Calculated properties

Task: estimate the r2SCAN result for Hf4FeBi2 [I4/mcm, tetragonal].
Answer: absolute local spin moment on Fe including SOC 1.66 Bohr magnetons and total spin magnetic moment with spin-orbit coupling 1.54 μB per formula unit

Q: What does r2SCAN give for SrRhPdAl5 [Imm2, orthorhombic]?
A: The shear modulus of elasticity is 42.0 GPa, the elastic modulus (E) is 107 GPa, the ν is 0.28, the mass density is 4.77 g/cm3, the bulk modulus is 79.0 GPa and the universal anisotropy index A^U is 0.26.

Q: What does r2SCAN give for Sc7Ir2Se2 [Imm2, orthorhombic]?
A: The number of 3d electrons per scandium atom in filled states is 1.8, the scandium 3d band centre (filled states only, Fermi level at zero) is -2.04 eV, the number of 5d electrons per iridium atom in filled states is 8.1, the iridium 5d band centre (filled states only, Fermi level at zero) is -3.00 eV, the number of 4p electrons per selenium atom in filled states is 4.8 and the selenium 4p band centre (filled states only, Fermi level at zero) is -4.81 eV.

Task: estimate the r2SCAN result for Lu2Ni2In [Cmmm, orthorhombic].
Answer: unscreened Drude ħω_p 4.77 eV, minimum Drude plasma frequency over polarization directions 2.90 eV, first (lowest) plasmon energy 12.83 eV, −ε′/ε″ (633 nm) 0.39, solar energy absorption of an opaque layer 39 % and daylight transmission at 10 nm thickness 31 %

Q: What does r2SCAN give for CaSc4Pt5 [P4/mmm]?
A: The colour parameter L* is 80, the color coordinate a* is -1, the yellowness (b*) is 25 and the CIELAB chroma C* is 25.

Q: What does r2SCAN give for ZrTaCo2Ir2Zn2 [P-4m2, tetragonal]?
A: The number of 5d electrons per iridium atom in filled states is 8.1, the iridium 5d band centre (filled states only, Fermi level at zero) is -3.12 eV, the number of 3d electrons per zinc atom in filled states is 9.9 and the zinc 3d band centre (filled states only, Fermi level at zero) is -7.07 eV.

Task: estimate the r2SCAN result for ZrCuAl [Imma, orthorhombic].
Answer: unscreened plasma frequency 3.77 eV, √⟨v_F²⟩ 4.15 ×10⁵ m/s, ρ0λ product 15.4 ×10⁻¹⁶ Ω m², lowest Drude plasma frequency 3.40 eV, maximum Drude plasma frequency 4.21 eV and ρλ along the most favorable axis 12.8 ×10⁻¹⁶ Ω m²

Q: What does r2SCAN give for FeRuPt14 [Amm2]?
A: The Fermi-level density of states is 1.31 per eV per atom.

Q: What does r²SCAN+rVV10 give for Na3Ce2TiSe6 [C2/m, monoclinic]?
A: The on-site magnetic moment m_Ce is 1.01 Bohr magnetons and the on-site magnetic moment m_Ti is 0.86 Bohr magnetons.

Q: What does r2SCAN give for K2MgHF3 [Immm, orthorhombic]?
A: The energy above the hull (EAH) is 17 meV per atom, the E_coh per atom is 3.82 eV per atom and the mass density is 2.60 g/cm3.

Q: What does r²SCAN shifted to the HSE06 gap give for CuCrHfS4 [Cm]?
A: The long-wavelength refractive index is 2.93, the ion-clamped dielectric constant is 8.57, the index of refraction at 589 nm is 3.83, the long-wavelength birefringence is 0.195, the birefringence at a wavelength of 589 nm is 0.782 and the absorption threshold for vertical transitions at α = 1 μm⁻¹ is 2.04 eV.

Q: What does r2SCAN give for Ba3Sr2Al5Sn [P-6m2, hexagonal]?
A: The average Bader charge of Ba is 1.02 e, the average Bader charge of Sr is 1.27 e, the average Bader charge of Al is -0.68 e and the average Bader charge of Sn is -2.19 e.

Q: What does r2SCAN give for HfTiPt6 [P4/mmm]?
A: The Hf-5d N(EF) per eV per Hf atom is 0.074, the Ti-3d N(EF) per eV per Ti atom is 0.64 and the Pt-5d N(EF) per eV per Pt atom is 0.041.

Task: estimate the r²SCAN+rVV10 result for boron nitride (BN) [P-6m2, hexagonal].
Answer: 11 component of the elastic stiffness tensor in Voigt notation 931 GPa, 12 component of the elastic stiffness tensor in Voigt notation 205 GPa, 13 component of the elastic stiffness tensor in Voigt notation -0.9 GPa, 33 component of the elastic stiffness tensor in Voigt notation 38.1 GPa and 44 component of the elastic stiffness tensor in Voigt notation 6.5 GPa

Task: estimate the r²SCAN+U result for Ca3MgMnO6 [R-3c, rhombohedral].
Answer: shear modulus of elasticity 83.3 GPa, elastic modulus (E) 207 GPa, ν 0.24, mass density 3.88 g/cm3, bulk modulus 133 GPa and universal anisotropy index A^U 0.27

Q: What does r²SCAN shifted to the HSE06 gap+SOC give for Tl3Bi2ScS6 [C2/m, monoclinic]?
A: The calculated offset of the absorption onset above the band gap is 0.62 eV, the absorption threshold for vertical transitions at α = 10 μm⁻¹ is 1.96 eV, the coefficient of direct absorption for 589 nm light is 18 per μm and the ideal solar cell efficiency for a 0.5 μm thick absorber with direct absorption only is 16.4 %.

Task: estimate the r²SCAN+rVV10 result for C7H8CuN4S2 [P-1].
Answer: electron effective mass in a direction tilted 2 degrees from the c axis 7.7 m0 and electron effective mass m* along a direction tilted 6° from the reciprocal axis b* 40 m0

Q: What does r²SCAN+U+rVV10 shifted to the HSE06 gap give for NiIBr [P6_3mc, hexagonal]?
A: The calculated offset of the absorption onset above the band gap is 0.60 eV, the absorption threshold for vertical transitions at α = 10 μm⁻¹ is 3.22 eV, the coefficient of direct absorption for 589 nm light is 0.00 per μm and the ideal solar cell efficiency for a 0.5 μm thick absorber with direct absorption only is 5.3 %.

Task: estimate the r²SCAN+rVV10 shifted to the HSE06 gap result for Ba2ScAlS5 [Cmc2_1, orthorhombic].
Answer: RI at 589 nm (along a) 2.40, index of refraction along b at a wavelength of 589 nm 2.36 and refractive index along the c axis at 589 nm 2.34

Q: What does r²SCAN+rVV10 give for TbSeI [Pmmn, orthorhombic]?
A: The cell volume per atom is 35.2 Å3/atom.

Q: What does r2SCAN give for Mg3CrH8 [P2_12_12_1, orthorhombic]?
A: The me* along c is 2.3 m0, the electron effective mass along [010] is 4.1 m0 and the electron effective mass along [100] is 4.4 m0.

Task: estimate the r²SCAN+rVV10 result for Sn2Se3 [Cc].
Answer: 46 component of the elastic stiffness tensor in Voigt notation 2.7 GPa

Task: estimate the r²SCAN+rVV10 result for PbPdH2F8 [C2/m, monoclinic].
Answer: lead electric field gradient (Vzz) -33.1 ×10²¹ V/m², ηQ(Pb) 0.56, hydrogen electric field gradient (Vzz) 1.97 ×10²¹ V/m², ηQ(H) 0.03, modulus of the hydrogen nuclear quadrupole coupling e²Qq/h 0.136 MHz and highest H NQR frequency 0.103 MHz

Q: What does r²SCAN+rVV10 give for Sn4BiSb3 [Pm-3m, cubic]?
A: The number of 5s electrons per tin atom in filled states is 1.6, the tin 5s band centre (filled states only, Fermi level at zero) is -6.84 eV, the number of 5p electrons per tin atom in filled states is 2.3, the tin 5p band centre (filled states only, Fermi level at zero) is -3.33 eV, the number of 6s electrons per bismuth atom in filled states is 1.7 and the bismuth 6s band centre (filled states only, Fermi level at zero) is -10.95 eV.

Task: estimate the r²SCAN+rVV10 shifted to the HSE06 gap result for BaGa2Te2Se2 [Cccm, orthorhombic].
Answer: long-wavelength refractive index 2.55, ion-clamped dielectric constant 6.52, index of refraction at 589 nm 2.80, long-wavelength birefringence 0.321, birefringence at a wavelength of 589 nm 0.440 and absorption threshold for vertical transitions at α = 1 μm⁻¹ 2.73 eV

Q: What does HSE06 give for cesium hexachlororuthenate(IV) (Cs2RuCl6) [Fm-3m, cubic]?
A: The calculated direct band gap is 1.74 eV.

Q: What does r2SCAN give for ZrZn22 [Fd-3m]?
A: The interband ε2 at 0.5 eV is 107, the interband ε2 at 0.75 eV is 67, the interband ε2 at 1 eV is 63, the interband ε2 at 1.25 eV is 63, the interband ε2 at 1.5 eV is 60 and the interband ε2 at 2 eV is 43.

Task: estimate the r2SCAN result for Ba3CaMg8 [R3m, rhombohedral].
Answer: first-neighbor distance r(Mg–Mg) 3.20 Å, dNN(Ba–Mg) 3.75 Å and dNN(Ca–Mg) 3.75 Å

Task: estimate the r²SCAN+rVV10 result for K2AgBaBr5 [Cmc2_1, orthorhombic].
Answer: number of 4p electrons per bromine atom in filled states 5.7 and Br 4p-band center vs. VBM (occupied states) -1.86 eV

Task: estimate the r2SCAN result for Fe2Al13 [P-1, triclinic].
Answer: d ln M/d ln V 1.93 and bulk modulus 99.6 GPa

Task: estimate the HSE06 result for KGaSe2 [C2/c, monoclinic].
Answer: calculated direct band gap 2.96 eV and calculated band gap with SOC 2.95 eV

Task: estimate the r²SCAN+rVV10 result for AlPSe3 [C2/m, monoclinic].
Answer: electron effective mass along [010] 0.13 m0, electron mass in a direction 6° away from the perpendicular to the b–c plane 0.74 m0 and electron effective mass in a direction tilted 6 degrees from the c axis 6.3 m0